optB86b-vdW gives RhPd (space group R-3m) a density of 12.12 g/cm³, an energy above competing phases of 33 meV/atom and a states at Fermi level of 1.88 per eV per atom.